First-principles data

According to HSE06, triclinic KSeO4 (space group P-1, no. 2) (+1.5% uniaxial strain along [100]) has an average volume per atom of 18.3 A^3/atom.